DFT results

| Compound | System | Method | Remark | Activation energy Ea (reference: reactants adsorbed separately) [eV] |
|---|---|---|---|---|
| elementary step hfac* + O* → CF₃C(O)CC(CF₃)O* + OH* on iridium(100) | hfac: hexafluoroacetylacetonate | optB88-vdW//rev-vdW-DF2 | the same calculation in rev-vdW-DF2 missed its lab check; the barrier may be too low, as DFT didn't follow the whole path | 1.02 |
| reaction Rh(EtCp)(cod)* + O* → Rh(EtCp)* + cyclo[CH(O)CH2CH2CHCHCH2CH2CH]* on Rh(111) precovered with 7.6 O per nm² | 1.57 nm² cell, cod: 1,5-cyclooctadiene | optB88-vdW//rev-vdW-DF2 | the same calculation in rev-vdW-DF2 missed its lab check on clean surfaces' barriers; includes a transfer of charge that depends on the cell, and is probably overstated; the layer has a lower arrangement that the search missed; the barrier may be too high, as the path starts above the reactants' lowest state; the layer rearranges into a higher form than its reference, and a lower one may exist; the search may have missed a lower arrangement of the layer; only an estimate, as no saddle converged | 2.37 |
| the reaction Mo(PhEt)2* + O* → Mo(PhEt)* + cyclo[C(CH2CH3)(O)CHCHCHCHCH]* on Mo(321) precovered with 7.8 O per nm² | 1.67 nm² cell, PhEt: ethylbenzene | optB88-vdW//rev-vdW-DF2 | the same calculation in rev-vdW-DF2 missed its lab check on clean surfaces' barriers; a pose with a barely broken bond is lower; an adsorbate's ring lies on the surface, and has nearly left its metal; an adsorbed state may be short-lived; the layer rearranges into a higher form than its reference, and a lower one may exist; the barrier may be far too high, as the path may not begin at the reactant's lowest pose; the path may rise further; the barrier may be too low, as DFT didn't follow the whole path; a lower path may have been missed; only an estimate, as no saddle converged | 4.11 |
| reaction Ru(PhEt)(chd)* + O* → Ru(chd)* + cyclo[C(CH2CH3)(O)CHCHCHCHCH]* on Ru(0001) precovered with 5.0 O per nm² | 1.59 nm² cell, PhEt: ethylbenzene, chd: 1,3-cyclohexadiene | optB88-vdW//rev-vdW-DF2 | the same calculation in rev-vdW-DF2 missed its lab check on clean surfaces' barriers; only an estimate, as no saddle converged | 2.14 |